Relaxed structures from a DFT study of these cases:
- a 2-atom Co cluster on bare wurtzite ZnO(10-10)
- a single Co adatom on bare wurtzite ZnO(10-10)
- a 3-atom Co cluster on bare wurtzite ZnO(10-10)
- a 4-atom Co cluster on bare wurtzite ZnO(10-10)
- a 5-atom Co cluster on bare wurtzite ZnO(10-10)
- a 6-atom Co cluster on bare wurtzite ZnO(10-10)

They can include metastable forms and reference structures, such as a clean host or a free molecule. Learned potentials proposed many of the starting structures, and made any amorphous part.

A slab (Co6O64Zn64, net moment 13.5 μB), relaxed in r2SCAN+rVV10 with the first 64 atoms held:
134
Lattice="12.9027 0 0 0 10.3924 0 0 0 27.8" pbc="T T F"
O 1.607 1.972 2
O 4.833 1.972 2
O 8.059 1.972 2
O 11.284 1.972 2
O 1.607 7.168 2
O 4.833 7.168 2
O 8.059 7.168 2
O 11.284 7.168 2
Zn 1.607 0.163 2.344
Zn 4.833 0.163 2.344
Zn 8.059 0.163 2.344
Zn 11.284 0.163 2.344
Zn 1.607 5.359 2.344
Zn 4.833 5.359 2.344
Zn 8.059 5.359 2.344
Zn 11.284 5.359 2.344
Zn 3.22 2.578 2.815
Zn 6.446 2.578 2.815
Zn 9.671 2.578 2.815
Zn 12.897 2.578 2.815
Zn 3.22 7.774 2.815
Zn 6.446 7.774 2.815
Zn 9.671 7.774 2.815
Zn 12.897 7.774 2.815
O 3.22 4.541 2.964
O 6.446 4.541 2.964
O 9.671 4.541 2.964
O 12.897 4.541 2.964
O 3.22 9.737 2.964
O 6.446 9.737 2.964
O 9.671 9.737 2.964
O 12.897 9.737 2.964
O 3.22 1.941 4.765
O 6.446 1.941 4.765
O 9.671 1.941 4.765
O 12.897 1.941 4.765
O 3.22 7.137 4.765
O 6.446 7.137 4.765
O 9.671 7.137 4.765
O 12.897 7.137 4.765
Zn 3.22 5.179 4.878
Zn 6.446 5.179 4.878
Zn 9.671 5.179 4.878
Zn 12.897 5.179 4.878
Zn 3.22 10.376 4.878
Zn 6.446 10.376 4.878
Zn 9.671 10.376 4.878
Zn 12.897 10.376 4.878
Zn 1.607 2.556 5.675
Zn 4.833 2.556 5.675
Zn 8.059 2.556 5.675
Zn 11.284 2.556 5.675
Zn 1.607 7.752 5.675
Zn 4.833 7.752 5.675
Zn 8.059 7.752 5.675
Zn 11.284 7.752 5.675
O 1.607 4.53 5.758
O 4.833 4.53 5.758
O 8.059 4.53 5.758
O 11.284 4.53 5.758
O 1.607 9.726 5.758
O 4.833 9.726 5.758
O 8.059 9.726 5.758
O 11.284 9.726 5.758
O 1.596 1.94 7.559
O 4.809 1.946 7.588
O 8.065 1.941 7.577
O 11.287 1.94 7.553
Zn 4.849 5.144 7.635
Zn 8.043 5.149 7.635
Zn 1.631 5.172 7.609
Zn 11.263 5.171 7.611
O 1.617 7.147 7.574
O 4.843 7.125 7.569
O 8.058 7.129 7.571
O 11.276 7.145 7.571
Zn 1.614 10.371 7.612
Zn 4.846 10.365 7.632
Zn 8.06 10.359 7.639
Zn 11.276 10.371 7.616
Zn 12.891 2.62 8.445
Zn 3.239 7.78 8.437
Zn 9.661 7.779 8.449
Zn 12.895 7.765 8.429
Zn 3.178 2.584 8.49
Zn 6.442 2.572 8.459
Zn 9.696 2.591 8.462
O 12.901 4.587 8.517
Zn 6.449 7.779 8.453
O 6.447 4.536 8.589
O 3.219 4.551 8.561
O 9.672 4.558 8.563
O 3.213 9.742 8.568
O 6.448 9.742 8.585
O 9.688 9.741 8.587
O 12.898 9.728 8.558
Zn 0.009 0.092 10.35
O 12.867 2.038 10.303
Zn 3.284 0.032 10.435
O 6.437 1.948 10.394
O 3.148 1.984 10.407
O 9.692 1.969 10.354
Zn 0.003 5.127 10.386
O 3.24 7.129 10.371
O 6.45 7.13 10.38
O 12.888 7.127 10.374
O 9.677 7.15 10.388
Zn 9.633 0.02 10.47
Zn 3.274 5.146 10.454
Zn 6.445 5.157 10.535
Zn 9.623 5.166 10.459
Zn 6.455 10.377 10.531
Zn 4.804 2.74 11.008
Zn 8.069 2.747 11.008
Zn 1.616 7.871 10.973
Zn 11.284 7.921 11.014
Zn 4.851 7.964 10.994
Zn 8.05 7.958 11.004
O 1.63 4.579 11.345
O 11.277 4.6 11.32
O 1.617 9.726 11.335
Zn 11.267 2.52 11.393
O 4.829 4.556 11.375
O 8.067 4.564 11.373
O 4.819 9.775 11.359
O 8.079 9.77 11.367
O 11.318 9.775 11.391
Zn 1.547 2.502 11.461
Co 1.282 0.377 12.884
Co 11.866 0.484 12.874
Co 11.775 4.29 13.111
Co 1.08 4.405 13.133
Co 0.221 2.332 13.62
Co 10.937 2.304 13.928

A slab (Co6O64Zn64, net moment 12 μB), relaxed in r2SCAN+rVV10 with the first 64 atoms held:
134
Lattice="12.9027 0 0 0 10.3924 0 0 0 27.8" pbc="T T F"
O 1.607 1.972 2
O 4.833 1.972 2
O 8.059 1.972 2
O 11.284 1.972 2
O 1.607 7.168 2
O 4.833 7.168 2
O 8.059 7.168 2
O 11.284 7.168 2
Zn 1.607 0.163 2.344
Zn 4.833 0.163 2.344
Zn 8.059 0.163 2.344
Zn 11.284 0.163 2.344
Zn 1.607 5.359 2.344
Zn 4.833 5.359 2.344
Zn 8.059 5.359 2.344
Zn 11.284 5.359 2.344
Zn 3.22 2.578 2.815
Zn 6.446 2.578 2.815
Zn 9.671 2.578 2.815
Zn 12.897 2.578 2.815
Zn 3.22 7.774 2.815
Zn 6.446 7.774 2.815
Zn 9.671 7.774 2.815
Zn 12.897 7.774 2.815
O 3.22 4.541 2.964
O 6.446 4.541 2.964
O 9.671 4.541 2.964
O 12.897 4.541 2.964
O 3.22 9.737 2.964
O 6.446 9.737 2.964
O 9.671 9.737 2.964
O 12.897 9.737 2.964
O 3.22 1.941 4.765
O 6.446 1.941 4.765
O 9.671 1.941 4.765
O 12.897 1.941 4.765
O 3.22 7.137 4.765
O 6.446 7.137 4.765
O 9.671 7.137 4.765
O 12.897 7.137 4.765
Zn 3.22 5.179 4.878
Zn 6.446 5.179 4.878
Zn 9.671 5.179 4.878
Zn 12.897 5.179 4.878
Zn 3.22 10.376 4.878
Zn 6.446 10.376 4.878
Zn 9.671 10.376 4.878
Zn 12.897 10.376 4.878
Zn 1.607 2.556 5.675
Zn 4.833 2.556 5.675
Zn 8.059 2.556 5.675
Zn 11.284 2.556 5.675
Zn 1.607 7.752 5.675
Zn 4.833 7.752 5.675
Zn 8.059 7.752 5.675
Zn 11.284 7.752 5.675
O 1.607 4.53 5.758
O 4.833 4.53 5.758
O 8.059 4.53 5.758
O 11.284 4.53 5.758
O 1.607 9.726 5.758
O 4.833 9.726 5.758
O 8.059 9.726 5.758
O 11.284 9.726 5.758
O 4.827 7.131 7.535
O 8.056 7.122 7.542
O 1.608 1.933 7.565
O 4.827 1.94 7.561
O 8.07 1.937 7.561
O 11.289 1.921 7.56
Zn 1.614 5.167 7.642
Zn 4.833 5.173 7.627
Zn 8.061 5.158 7.638
Zn 11.284 5.169 7.646
O 1.614 7.14 7.573
O 11.261 7.144 7.584
Zn 1.591 10.345 7.636
Zn 11.285 10.333 7.646
Zn 4.822 10.361 7.617
Zn 8.088 10.356 7.621
Zn 3.217 2.583 8.442
Zn 6.451 2.563 8.433
Zn 9.684 2.585 8.444
Zn 12.894 2.579 8.445
Zn 6.443 7.784 8.44
O 6.433 4.518 8.545
Zn 3.25 7.776 8.472
Zn 9.622 7.751 8.516
Zn 12.891 7.765 8.465
O 3.22 9.745 8.538
O 6.451 9.755 8.498
O 0.003 4.539 8.558
O 3.235 4.541 8.575
O 9.671 4.54 8.56
O 9.669 9.722 8.561
O 12.897 9.729 8.568
O 6.449 1.88 10.342
O 9.687 1.901 10.348
O 6.41 7.179 10.263
O 3.226 1.934 10.364
O 12.901 1.922 10.361
Zn 6.497 5.24 10.409
O 9.586 7.149 10.418
O 12.896 7.138 10.39
O 3.253 7.157 10.351
Zn 3.167 10.345 10.437
Zn 6.481 10.282 10.381
Zn 0.007 5.172 10.51
Zn 3.213 5.205 10.476
Zn 9.659 5.18 10.516
Zn 9.711 10.319 10.478
Zn 12.891 10.34 10.522
Zn 1.602 2.749 10.977
Zn 4.858 2.669 10.999
Zn 8.067 2.702 10.96
Zn 11.284 2.75 10.967
Zn 1.634 7.925 11.013
Zn 11.24 7.898 11.011
O 8.03 4.512 11.285
O 1.635 4.559 11.328
O 11.286 4.56 11.307
O 1.611 9.748 11.341
O 11.29 9.72 11.345
O 4.821 9.769 11.258
O 8.08 9.779 11.344
O 4.864 4.509 11.381
Zn 4.861 7.675 11.42
Zn 7.971 7.613 11.476
Co 5.127 5.664 12.899
Co 7.495 9.449 13.093
Co 5.097 9.532 13.078
Co 6.595 7.398 13.522
Co 4.404 7.589 14
Co 6.162 9.156 14.936

A slab (Co6O64Zn64, net moment 13.8 μB), relaxed in r2SCAN+rVV10 with the first 64 atoms held:
134
Lattice="12.9027 0 0 0 10.3924 0 0 0 27.8" pbc="T T F"
O 1.607 1.972 2
O 4.833 1.972 2
O 8.059 1.972 2
O 11.284 1.972 2
O 1.607 7.168 2
O 4.833 7.168 2
O 8.059 7.168 2
O 11.284 7.168 2
Zn 1.607 0.163 2.344
Zn 4.833 0.163 2.344
Zn 8.059 0.163 2.344
Zn 11.284 0.163 2.344
Zn 1.607 5.359 2.344
Zn 4.833 5.359 2.344
Zn 8.059 5.359 2.344
Zn 11.284 5.359 2.344
Zn 3.22 2.578 2.815
Zn 6.446 2.578 2.815
Zn 9.671 2.578 2.815
Zn 12.897 2.578 2.815
Zn 3.22 7.774 2.815
Zn 6.446 7.774 2.815
Zn 9.671 7.774 2.815
Zn 12.897 7.774 2.815
O 3.22 4.541 2.964
O 6.446 4.541 2.964
O 9.671 4.541 2.964
O 12.897 4.541 2.964
O 3.22 9.737 2.964
O 6.446 9.737 2.964
O 9.671 9.737 2.964
O 12.897 9.737 2.964
O 3.22 1.941 4.765
O 6.446 1.941 4.765
O 9.671 1.941 4.765
O 12.897 1.941 4.765
O 3.22 7.137 4.765
O 6.446 7.137 4.765
O 9.671 7.137 4.765
O 12.897 7.137 4.765
Zn 3.22 5.179 4.878
Zn 6.446 5.179 4.878
Zn 9.671 5.179 4.878
Zn 12.897 5.179 4.878
Zn 3.22 10.376 4.878
Zn 6.446 10.376 4.878
Zn 9.671 10.376 4.878
Zn 12.897 10.376 4.878
Zn 1.607 2.556 5.675
Zn 4.833 2.556 5.675
Zn 8.059 2.556 5.675
Zn 11.284 2.556 5.675
Zn 1.607 7.752 5.675
Zn 4.833 7.752 5.675
Zn 8.059 7.752 5.675
Zn 11.284 7.752 5.675
O 1.607 4.53 5.758
O 4.833 4.53 5.758
O 8.059 4.53 5.758
O 11.284 4.53 5.758
O 1.607 9.726 5.758
O 4.833 9.726 5.758
O 8.059 9.726 5.758
O 11.284 9.726 5.758
O 1.607 1.937 7.55
O 4.828 1.942 7.579
O 8.085 1.948 7.592
O 11.29 1.94 7.557
Zn 4.846 5.147 7.637
Zn 8.04 5.145 7.635
Zn 1.63 5.172 7.61
Zn 11.259 5.171 7.611
O 1.616 7.145 7.571
O 4.835 7.127 7.571
O 8.05 7.126 7.569
O 11.27 7.146 7.573
Zn 1.615 10.368 7.617
Zn 4.835 10.36 7.638
Zn 8.05 10.366 7.634
Zn 11.277 10.371 7.612
Zn -0.001 2.626 8.427
Zn 3.232 7.776 8.448
Zn 9.651 7.784 8.439
Zn 12.896 7.756 8.429
Zn 3.196 2.588 8.465
Zn 6.451 2.572 8.462
Zn 9.715 2.583 8.5
O 12.896 4.592 8.519
Zn 6.443 7.779 8.454
O 6.443 4.537 8.59
O 3.216 4.556 8.568
O 9.67 4.551 8.561
O 3.206 9.739 8.582
O 6.446 9.743 8.585
O 9.682 9.747 8.577
O 12.894 9.72 8.555
Zn 12.88 0.093 10.339
O 0.022 2.035 10.276
Zn 9.616 0.036 10.446
O 3.197 1.97 10.361
O 6.454 1.951 10.399
O 9.755 1.989 10.423
Zn 0.006 5.12 10.393
O 3.213 7.14 10.389
O 6.442 7.13 10.381
O 9.651 7.137 10.373
O 12.9 7.121 10.377
Zn 3.269 0.021 10.462
Zn 3.254 5.155 10.468
Zn 6.439 5.157 10.536
Zn 9.606 5.156 10.451
Zn 6.44 10.38 10.529
Zn 4.82 2.748 11.019
Zn 8.092 2.74 11.011
Zn 1.604 7.922 10.992
Zn 11.273 7.874 10.984
Zn 4.839 7.954 11.002
Zn 8.038 7.968 10.998
O 1.61 4.573 11.347
O 11.259 4.582 11.322
Zn 1.609 2.532 11.378
O 4.82 4.566 11.379
O 8.057 4.558 11.373
O 11.281 9.727 11.357
O 1.585 9.772 11.37
O 4.816 9.767 11.366
O 8.075 9.78 11.36
Zn 11.371 2.511 11.466
Co 1.028 0.499 12.829
Co 11.672 0.417 12.859
Co 11.777 4.474 13.097
Co 1.242 4.271 13.205
Co 12.807 2.404 13.576
Co 2.123 2.222 13.922

A slab (Co6O64Zn64, net moment 13.8 μB), relaxed in r2SCAN+rVV10 with the first 64 atoms held:
134
Lattice="12.9027 0 0 0 10.3924 0 0 0 27.8" pbc="T T F"
O 1.607 1.972 2
O 4.833 1.972 2
O 8.059 1.972 2
O 11.284 1.972 2
O 1.607 7.168 2
O 4.833 7.168 2
O 8.059 7.168 2
O 11.284 7.168 2
Zn 1.607 0.163 2.344
Zn 4.833 0.163 2.344
Zn 8.059 0.163 2.344
Zn 11.284 0.163 2.344
Zn 1.607 5.359 2.344
Zn 4.833 5.359 2.344
Zn 8.059 5.359 2.344
Zn 11.284 5.359 2.344
Zn 3.22 2.578 2.815
Zn 6.446 2.578 2.815
Zn 9.671 2.578 2.815
Zn 12.897 2.578 2.815
Zn 3.22 7.774 2.815
Zn 6.446 7.774 2.815
Zn 9.671 7.774 2.815
Zn 12.897 7.774 2.815
O 3.22 4.541 2.964
O 6.446 4.541 2.964
O 9.671 4.541 2.964
O 12.897 4.541 2.964
O 3.22 9.737 2.964
O 6.446 9.737 2.964
O 9.671 9.737 2.964
O 12.897 9.737 2.964
O 3.22 1.941 4.765
O 6.446 1.941 4.765
O 9.671 1.941 4.765
O 12.897 1.941 4.765
O 3.22 7.137 4.765
O 6.446 7.137 4.765
O 9.671 7.137 4.765
O 12.897 7.137 4.765
Zn 3.22 5.179 4.878
Zn 6.446 5.179 4.878
Zn 9.671 5.179 4.878
Zn 12.897 5.179 4.878
Zn 3.22 10.376 4.878
Zn 6.446 10.376 4.878
Zn 9.671 10.376 4.878
Zn 12.897 10.376 4.878
Zn 1.607 2.556 5.675
Zn 4.833 2.556 5.675
Zn 8.059 2.556 5.675
Zn 11.284 2.556 5.675
Zn 1.607 7.752 5.675
Zn 4.833 7.752 5.675
Zn 8.059 7.752 5.675
Zn 11.284 7.752 5.675
O 1.607 4.53 5.758
O 4.833 4.53 5.758
O 8.059 4.53 5.758
O 11.284 4.53 5.758
O 1.607 9.726 5.758
O 4.833 9.726 5.758
O 8.059 9.726 5.758
O 11.284 9.726 5.758
O 1.596 1.94 7.56
O 4.809 1.946 7.588
O 8.064 1.941 7.577
O 11.287 1.94 7.553
Zn 4.849 5.144 7.636
Zn 8.043 5.149 7.635
Zn 1.631 5.172 7.609
Zn 11.263 5.171 7.611
O 1.617 7.147 7.574
O 4.842 7.125 7.569
O 8.058 7.129 7.572
O 11.276 7.145 7.571
Zn 1.613 10.371 7.612
Zn 4.846 10.365 7.632
Zn 8.06 10.359 7.639
Zn 11.276 10.371 7.616
Zn 12.891 2.62 8.446
Zn 3.239 7.78 8.437
Zn 9.661 7.779 8.449
Zn 12.894 7.764 8.429
Zn 3.178 2.584 8.49
Zn 6.442 2.572 8.459
Zn 9.695 2.591 8.462
O 12.9 4.587 8.517
Zn 6.449 7.779 8.453
O 6.447 4.537 8.59
O 3.219 4.552 8.561
O 9.672 4.558 8.563
O 3.212 9.742 8.568
O 6.448 9.742 8.586
O 9.688 9.741 8.587
O 12.898 9.728 8.558
Zn 0.008 0.093 10.349
O 12.867 2.038 10.304
Zn 3.284 0.031 10.434
O 6.436 1.948 10.394
O 3.147 1.984 10.408
O 9.691 1.969 10.354
Zn 0.003 5.128 10.386
O 3.24 7.13 10.372
O 6.45 7.13 10.38
O 12.888 7.127 10.375
O 9.677 7.15 10.389
Zn 9.633 0.02 10.47
Zn 3.273 5.147 10.454
Zn 6.445 5.157 10.536
Zn 9.624 5.166 10.459
Zn 6.455 10.377 10.531
Zn 4.804 2.74 11.008
Zn 8.069 2.747 11.008
Zn 1.616 7.872 10.973
Zn 11.285 7.922 11.014
Zn 4.85 7.964 10.995
Zn 8.049 7.958 11.004
O 1.629 4.579 11.346
O 11.277 4.599 11.321
O 1.616 9.727 11.335
Zn 11.266 2.521 11.394
O 4.828 4.557 11.375
O 8.067 4.564 11.374
O 4.818 9.775 11.36
O 8.08 9.77 11.368
O 11.318 9.776 11.393
Zn 1.547 2.501 11.461
Co 1.281 0.377 12.884
Co 11.865 0.486 12.874
Co 11.773 4.294 13.113
Co 1.077 4.406 13.133
Co 0.22 2.331 13.624
Co 10.937 2.305 13.931

A slab (Co6O64Zn64, net moment 14 μB), relaxed in r2SCAN+rVV10 with the first 64 atoms held:
134
Lattice="12.9027 0 0 0 10.3924 0 0 0 27.8" pbc="T T F"
O 1.607 1.972 2
O 4.833 1.972 2
O 8.059 1.972 2
O 11.284 1.972 2
O 1.607 7.168 2
O 4.833 7.168 2
O 8.059 7.168 2
O 11.284 7.168 2
Zn 1.607 0.163 2.344
Zn 4.833 0.163 2.344
Zn 8.059 0.163 2.344
Zn 11.284 0.163 2.344
Zn 1.607 5.359 2.344
Zn 4.833 5.359 2.344
Zn 8.059 5.359 2.344
Zn 11.284 5.359 2.344
Zn 3.22 2.578 2.815
Zn 6.446 2.578 2.815
Zn 9.671 2.578 2.815
Zn 12.897 2.578 2.815
Zn 3.22 7.774 2.815
Zn 6.446 7.774 2.815
Zn 9.671 7.774 2.815
Zn 12.897 7.774 2.815
O 3.22 4.541 2.964
O 6.446 4.541 2.964
O 9.671 4.541 2.964
O 12.897 4.541 2.964
O 3.22 9.737 2.964
O 6.446 9.737 2.964
O 9.671 9.737 2.964
O 12.897 9.737 2.964
O 3.22 1.941 4.765
O 6.446 1.941 4.765
O 9.671 1.941 4.765
O 12.897 1.941 4.765
O 3.22 7.137 4.765
O 6.446 7.137 4.765
O 9.671 7.137 4.765
O 12.897 7.137 4.765
Zn 3.22 5.179 4.878
Zn 6.446 5.179 4.878
Zn 9.671 5.179 4.878
Zn 12.897 5.179 4.878
Zn 3.22 10.376 4.878
Zn 6.446 10.376 4.878
Zn 9.671 10.376 4.878
Zn 12.897 10.376 4.878
Zn 1.607 2.556 5.675
Zn 4.833 2.556 5.675
Zn 8.059 2.556 5.675
Zn 11.284 2.556 5.675
Zn 1.607 7.752 5.675
Zn 4.833 7.752 5.675
Zn 8.059 7.752 5.675
Zn 11.284 7.752 5.675
O 1.607 4.53 5.758
O 4.833 4.53 5.758
O 8.059 4.53 5.758
O 11.284 4.53 5.758
O 1.607 9.726 5.758
O 4.833 9.726 5.758
O 8.059 9.726 5.758
O 11.284 9.726 5.758
O 4.829 7.132 7.547
O 8.062 7.133 7.547
O 1.604 1.922 7.566
O 11.285 1.924 7.567
O 4.82 1.952 7.567
O 8.072 1.953 7.566
Zn 1.607 5.165 7.64
Zn 4.819 5.173 7.621
Zn 8.072 5.175 7.622
Zn 11.283 5.165 7.64
O 1.628 7.14 7.583
O 11.265 7.14 7.581
Zn 4.783 10.37 7.602
Zn 8.108 10.371 7.602
Zn 1.608 10.331 7.657
Zn 11.285 10.333 7.656
Zn 6.447 2.594 8.402
Zn 12.896 2.577 8.448
Zn 6.445 7.787 8.447
O 6.446 9.757 8.412
Zn 3.202 2.566 8.46
Zn 9.687 2.567 8.464
Zn 3.259 7.787 8.492
Zn 9.634 7.79 8.487
Zn 12.897 7.758 8.461
O 3.229 4.532 8.575
O 6.446 4.546 8.553
O 9.661 4.533 8.579
O 12.896 4.541 8.567
O 12.897 9.722 8.576
O 3.233 9.752 8.602
O 9.66 9.756 8.6
Zn 6.449 10.362 10.228
O 6.452 1.961 10.331
O 6.441 7.211 10.291
O 3.222 1.898 10.382
O 9.66 1.908 10.39
O 12.895 1.923 10.366
Zn 6.437 5.285 10.369
O 12.897 7.134 10.395
O 3.274 7.179 10.392
O 9.62 7.182 10.385
Zn 3.164 5.23 10.455
Zn 9.728 5.235 10.457
Zn 12.897 5.164 10.524
Zn 12.896 10.343 10.525
Zn 3.285 10.298 10.563
Zn 9.606 10.306 10.56
Zn 1.606 2.727 10.989
Zn 4.826 2.682 10.983
Zn 8.062 2.709 10.992
Zn 11.283 2.729 10.991
Zn 1.627 7.937 11.008
Zn 11.265 7.941 11.008
O 1.622 4.543 11.331
O 4.823 4.534 11.339
O 11.27 4.545 11.333
O 1.629 9.759 11.342
O 11.26 9.763 11.343
O 8.064 4.561 11.354
Zn 8.02 7.754 11.43
O 4.982 9.787 11.378
O 7.915 9.773 11.371
Zn 4.866 7.739 11.455
Co 6.43 9.368 12.741
Co 5.26 5.476 12.928
Co 7.638 5.587 12.891
Co 5.407 7.511 13.831
Co 7.678 7.631 13.896
Co 6.483 5.71 14.792

A slab (Co6O64Zn64, net moment 14 μB), relaxed in r2SCAN+rVV10 with the first 64 atoms held:
134
Lattice="12.9027 0 0 0 10.3924 0 0 0 27.8" pbc="T T F"
O 1.607 1.972 2
O 4.833 1.972 2
O 8.059 1.972 2
O 11.284 1.972 2
O 1.607 7.168 2
O 4.833 7.168 2
O 8.059 7.168 2
O 11.284 7.168 2
Zn 1.607 0.163 2.344
Zn 4.833 0.163 2.344
Zn 8.059 0.163 2.344
Zn 11.284 0.163 2.344
Zn 1.607 5.359 2.344
Zn 4.833 5.359 2.344
Zn 8.059 5.359 2.344
Zn 11.284 5.359 2.344
Zn 3.22 2.578 2.815
Zn 6.446 2.578 2.815
Zn 9.671 2.578 2.815
Zn 12.897 2.578 2.815
Zn 3.22 7.774 2.815
Zn 6.446 7.774 2.815
Zn 9.671 7.774 2.815
Zn 12.897 7.774 2.815
O 3.22 4.541 2.964
O 6.446 4.541 2.964
O 9.671 4.541 2.964
O 12.897 4.541 2.964
O 3.22 9.737 2.964
O 6.446 9.737 2.964
O 9.671 9.737 2.964
O 12.897 9.737 2.964
O 3.22 1.941 4.765
O 6.446 1.941 4.765
O 9.671 1.941 4.765
O 12.897 1.941 4.765
O 3.22 7.137 4.765
O 6.446 7.137 4.765
O 9.671 7.137 4.765
O 12.897 7.137 4.765
Zn 3.22 5.179 4.878
Zn 6.446 5.179 4.878
Zn 9.671 5.179 4.878
Zn 12.897 5.179 4.878
Zn 3.22 10.376 4.878
Zn 6.446 10.376 4.878
Zn 9.671 10.376 4.878
Zn 12.897 10.376 4.878
Zn 1.607 2.556 5.675
Zn 4.833 2.556 5.675
Zn 8.059 2.556 5.675
Zn 11.284 2.556 5.675
Zn 1.607 7.752 5.675
Zn 4.833 7.752 5.675
Zn 8.059 7.752 5.675
Zn 11.284 7.752 5.675
O 1.607 4.53 5.758
O 4.833 4.53 5.758
O 8.059 4.53 5.758
O 11.284 4.53 5.758
O 1.607 9.726 5.758
O 4.833 9.726 5.758
O 8.059 9.726 5.758
O 11.284 9.726 5.758
O 11.291 1.94 7.532
O 1.63 7.107 7.538
O 8.047 7.116 7.545
O 11.292 7.119 7.549
O 1.569 1.943 7.577
O 4.788 1.928 7.571
O 8.039 1.944 7.55
Zn 8.065 5.149 7.636
Zn 11.303 5.152 7.626
O 4.849 7.124 7.569
Zn 1.627 10.368 7.638
Zn 8.043 10.369 7.626
Zn 11.288 10.376 7.614
Zn 1.609 5.128 7.652
Zn 4.838 5.143 7.653
Zn 4.835 10.345 7.656
Zn 6.417 2.597 8.421
Zn 9.684 2.604 8.397
Zn 9.672 7.736 8.42
Zn 0.013 7.789 8.397
Zn 3.224 7.758 8.446
Zn 12.863 2.548 8.543
Zn 3.164 2.556 8.519
Zn 6.457 7.737 8.473
O 9.667 9.697 8.502
O 12.892 9.746 8.533
O 3.231 4.521 8.555
O 12.879 4.518 8.569
O 6.471 4.556 8.591
O 9.691 4.561 8.589
O 3.221 9.724 8.585
O 6.467 9.709 8.593
O 9.677 1.833 10.171
O 0.121 7.136 10.239
O 6.352 1.934 10.291
O 9.552 7.166 10.311
O 3.107 1.943 10.435
O 12.73 1.887 10.39
Zn 0.072 5.156 10.447
O 3.252 7.082 10.353
O 6.493 7.113 10.419
Zn 0.018 10.311 10.444
Zn 9.745 10.258 10.361
Zn 3.215 5.102 10.514
Zn 6.506 5.114 10.544
Zn 9.657 5.162 10.468
Zn 3.217 10.381 10.547
Zn 6.4 10.382 10.49
Zn 4.747 2.743 10.991
Zn 1.665 7.948 10.961
Zn 4.838 7.897 10.987
Zn 8.041 8.03 11.036
Zn 8.014 2.408 11.129
Zn 11.322 7.463 11.124
O 1.604 4.473 11.284
O 4.869 4.557 11.335
O 11.306 9.402 11.286
O 4.84 9.712 11.34
Co 11.081 2.148 11.431
Zn 1.462 2.593 11.39
O 8.133 4.421 11.405
O 1.593 9.746 11.359
O 11.319 5.467 11.535
O 8.099 9.873 11.47
Co 11.146 0.072 12.845
Co 11.276 4.058 12.758
Co 8.768 0.801 12.85
Co 8.927 3.531 13.001
Zn 12.886 1.942 13.363
Co 10.527 2.099 13.737

A slab (Co6O64Zn64, net moment 12.7 μB), relaxed in PBEsol with the first 64 atoms held:
134
Lattice="12.9027 0 0 0 10.3924 0 0 0 27.8" pbc="T T F"
O 1.607 1.972 2
O 4.833 1.972 2
O 8.059 1.972 2
O 11.284 1.972 2
O 1.607 7.168 2
O 4.833 7.168 2
O 8.059 7.168 2
O 11.284 7.168 2
Zn 1.607 0.163 2.344
Zn 4.833 0.163 2.344
Zn 8.059 0.163 2.344
Zn 11.284 0.163 2.344
Zn 1.607 5.359 2.344
Zn 4.833 5.359 2.344
Zn 8.059 5.359 2.344
Zn 11.284 5.359 2.344
Zn 3.22 2.578 2.815
Zn 6.446 2.578 2.815
Zn 9.671 2.578 2.815
Zn 12.897 2.578 2.815
Zn 3.22 7.774 2.815
Zn 6.446 7.774 2.815
Zn 9.671 7.774 2.815
Zn 12.897 7.774 2.815
O 3.22 4.541 2.964
O 6.446 4.541 2.964
O 9.671 4.541 2.964
O 12.897 4.541 2.964
O 3.22 9.737 2.964
O 6.446 9.737 2.964
O 9.671 9.737 2.964
O 12.897 9.737 2.964
O 3.22 1.941 4.765
O 6.446 1.941 4.765
O 9.671 1.941 4.765
O 12.897 1.941 4.765
O 3.22 7.137 4.765
O 6.446 7.137 4.765
O 9.671 7.137 4.765
O 12.897 7.137 4.765
Zn 3.22 5.179 4.878
Zn 6.446 5.179 4.878
Zn 9.671 5.179 4.878
Zn 12.897 5.179 4.878
Zn 3.22 10.376 4.878
Zn 6.446 10.376 4.878
Zn 9.671 10.376 4.878
Zn 12.897 10.376 4.878
Zn 1.607 2.556 5.675
Zn 4.833 2.556 5.675
Zn 8.059 2.556 5.675
Zn 11.284 2.556 5.675
Zn 1.607 7.752 5.675
Zn 4.833 7.752 5.675
Zn 8.059 7.752 5.675
Zn 11.284 7.752 5.675
O 1.607 4.53 5.758
O 4.833 4.53 5.758
O 8.059 4.53 5.758
O 11.284 4.53 5.758
O 1.607 9.726 5.758
O 4.833 9.726 5.758
O 8.059 9.726 5.758
O 11.284 9.726 5.758
O 1.611 1.938 7.553
O 4.824 1.941 7.583
O 8.08 1.944 7.591
O 11.289 1.936 7.557
Zn 4.846 5.144 7.642
Zn 8.048 5.14 7.643
Zn 1.628 5.171 7.617
Zn 11.259 5.172 7.615
O 1.614 7.146 7.575
O 4.834 7.125 7.573
O 8.053 7.122 7.57
O 11.276 7.147 7.577
Zn 1.61 10.367 7.625
Zn 4.836 10.359 7.64
Zn 8.051 10.362 7.639
Zn 11.281 10.364 7.624
Zn -0.001 2.619 8.433
Zn 12.898 7.766 8.444
Zn 3.195 2.584 8.482
Zn 6.449 2.569 8.47
Zn 9.711 2.576 8.502
O 12.894 4.587 8.524
Zn 3.232 7.777 8.456
Zn 6.445 7.774 8.458
Zn 9.654 7.777 8.451
O 6.446 4.534 8.592
O 9.676 4.545 8.576
O 3.217 4.553 8.575
O 3.207 9.741 8.588
O 6.444 9.739 8.588
O 9.68 9.741 8.582
O 12.897 9.732 8.587
O 0.017 2.033 10.279
Zn 12.882 0.087 10.395
O 6.449 1.938 10.407
O 3.194 1.963 10.384
O 9.738 1.97 10.419
Zn 12.877 5.11 10.403
O 0.001 7.113 10.385
O 3.223 7.134 10.394
O 6.444 7.116 10.386
O 9.65 7.109 10.381
Zn 3.282 0.011 10.474
Zn 9.607 0.018 10.466
Zn 6.449 5.146 10.544
Zn 9.623 5.128 10.482
Zn 3.27 5.151 10.48
Zn 6.442 10.368 10.539
Zn 8.085 2.74 11.006
Zn 4.82 2.75 11.019
Zn 1.608 7.9 11.01
Zn 11.271 7.859 10.987
Zn 4.848 7.96 10.994
Zn 8.044 7.963 10.987
O 1.611 4.604 11.341
Zn 1.593 2.478 11.409
O 4.831 4.563 11.391
O 8.059 4.551 11.396
O 11.269 4.577 11.376
O 1.616 9.748 11.407
O 11.256 9.705 11.364
O 4.824 9.763 11.386
O 8.066 9.766 11.38
Zn 11.348 2.47 11.469
Co 1.06 0.463 12.838
Co 11.768 0.361 12.852
Co 1.062 4.189 13.058
Co 11.774 4.31 13.164
Co 12.57 2.29 13.614
Co 1.804 2.27 13.992
